Calculated properties

Calculations on the Ge(OH)3-GeH3/H2O etch reaction (germanium cluster model, Ge-Ge bond breaking, H3PO4-assisted, aqueous) (3 extra explicit H2O, [etchant] = 1 M, associative pathway) with LC-ωPBE-D3(BJ)/SMD//B3LYP-D4 (remark: this method missed its lab check) yield a Gibbs energy of the fourth intermediate relative to the separated reactants (with the bond broken and a new group on the center, 25 °C) of 169.6 kJ/mol and a Gibbs energy of the product complex relative to the separated reactants (25 °C) of 25.6 kJ/mol.
With LC-ωPBE-D3(BJ)/SMD//B3LYP-D4, we obtain for aqueous-phase scission of the silicon–oxygen bond in SiF3-OSi(OH)3 (a molecular model for SiO2) by the F⁻ ion (4 extra explicit H2O, [etchant] = 1 M, associative pathway) (remark: this method missed its lab check) a Gibbs energy of the fourth intermediate relative to the separated reactants (adduct, 25 °C) of -14.6 kJ/mol, a Gibbs energy of the fifth transition state relative to the separated reactants (Si-O breaks, 25 °C) of -7.6 kJ/mol and a Gibbs energy of the product complex relative to the separated reactants (25 °C) of -33.5 kJ/mol.
With ωB97M-V/SMD//B3LYP-D4, we obtain for H3PO4-mediated Si–O bond scission in the SiO2 model cluster SiF3-OSiH3 in water (1 extra explicit H2O, etchant concentration 1 mol/L, stepwise via adduct) (remark: this method missed its lab check) a Gibbs energy of the fourth intermediate relative to the separated reactants (adduct, 25 °C) of 42.2 kJ/mol, a Gibbs energy of the fifth transition state relative to the separated reactants (Si-O breaks, 25 °C) of 54.4 kJ/mol and a Gibbs energy of the product complex relative to the separated reactants (25 °C) of 39.2 kJ/mol.
Calculations on the oxidative attack of H2O2 on the Ge–Si bond of the Ge(OH)F2–SiH3 cluster model of SiGe in water (microsolvated by 3 additional H2O, c(etchant) = 1 mol/L, oxidation in multiple steps) with r²SCAN-D4/SMD//B3LYP-D4 (remark: this method missed its lab check) yield a Gibbs energy of the fourth intermediate relative to the separated reactants (with the bond broken and nothing in its place, 25 °C) of -43.0 kJ/mol, a Gibbs energy of the fifth transition state relative to the separated reactants (Ge-O forms, O-O breaks and 3 H transfers, 25 °C) of -14.5 kJ/mol and a Gibbs energy of the product complex relative to the separated reactants (25 °C) of -434.2 kJ/mol.
Calculations on the aqueous cleavage of the Si-N bond of Si(OSiH3)(NH2)2-NHSiH3 (a cluster model of silicon oxynitride) by HF with H3PO4 (3 further explicit waters, etchant at 1 mol/L, its parts already together, associative path) with LC-ωPBE-D3(BJ)/SMD//B3LYP-D4 (remark: this method missed its lab check) yield a Gibbs energy of the fourth intermediate relative to the separated reactants (adduct, 25 °C) of -116.3 kJ/mol, a Gibbs energy of the fifth transition state relative to the separated reactants (Si-N breaks, 25 °C) of -77.2 kJ/mol and a Gibbs energy of the product complex relative to the separated reactants (25 °C) of -94.8 kJ/mol.